First-principles data

[HISS] Cl on O's site in amorphous In-Ga oxide (In:Ga = 2:1), at an O site originally bonded to In at 2.08 Å, In at 2.14 Å, In at 2.15 Å, In at 2.40 Å (remark: a learned potential made the glass; not checked against measurements; one site in one model): Fermi level, counted upwards from the conduction band minimum, at which the ion takes two electrons and parts into a neutral O vacancy and a distant ion (charge +1) = 0.19 eV
[r2SCAN] ruthenium (Ru) (space group P6₃/mmc), ordered alloy with W substituting for 1 of 16 Ru atoms, cell formula Ru₁₅W, SG P6̄m2, charge 0 (remark: good to about 1 Å³): misfit volume per W solute atom with respect to the pure host = 2.2 Å³
[HSE06] ordered Hf₀.₅Zr₀.₅O₂ (space group Pc), (F_O + Al_Hf) complex, polar orthorhombic phase, Hf and Zr in alternate (001) planes, charge +1, spin 1/2, on the O site with 2 Hf and 1 Zr at a mean 2.11 Å, about C1 symmetry, nucleus: Zr with 7 O at 2.02 to 2.43 Å, 2.43 Å from the atom with the most spin (remark: a lower, rearranged state exists; the isotropic part is numerically unsure by about 3 MHz; the isotropic part lacks core polarization): a_iso(⁹¹Zr) = 7.68 MHz
[HSE06 ΔSCF on r²SCAN geometries] amorphous InGaZnO_x (In/Ga/Zn molar ratio 2/1/2), In atom (neighbours O at 2.12, 2.18, 2.21, 2.23, 2.24 and 2.31 Å; nearest metal Ga at 3.11 Å), pristine, quenched model 6 (remark: not checked against measurements; a learned potential made the glass): In 3d core-level binding energy shift relative to the In average in the defect-free film = 0.13 eV
[HSE06 on r²SCAN+rVV10 geometries] a free-standing (010) film of 2 cation layers cut from polar orthorhombic (Pca21) ZrO2, polar axis c, with 2 H2O taken up on each face per 27 Å² cell (remark: not checked against measurements): formation energy relative to monoclinic P21/c bulk and gas-phase H₂O at 0 K = 18.7 meV per cation
[HSE06 on r²SCAN+rVV10 geometries] orthorhombic antipolar HfO₂ (space group No. 61, Pbca) containing magnesium on 6.25% and molybdenum on 6.25% of its cation sites, no applied stress, one SQS realization with cell contents Hf₂₈Mg₂Mo₂O₆₄ (remark: not checked against measurements): calculated electronic band gap (counting any defect levels) = 3.16 eV
[r²SCAN+rVV10//rev-vdW-DF2] the reaction Mo((CH3)3CN)2(N(CH3)2)2* → Mo((CH3)3CN)2(N(CH3)2)* + N(CH3)2* on Mo(110) precovered with 9.1 CO per nm², 1.75 nm² cell (remark: the same calculation in rev-vdW-DF2 missed its lab check on clean surfaces' barriers; any barrier to entering the layer is left out): transition-state level on the energy profile, with the gas-phase reactant as zero = -1.42 eV
[TASK] an O vacancy near the interface of SiO2 on 4H-SiC(1-100), 3.1 Å into the amorphous SiO2 from interface 1, at a site bonded to 2 Si (remark: one site in one model; shallow levels aren't counted): stable charge state across the 4H-SiC band gap = 0.00 e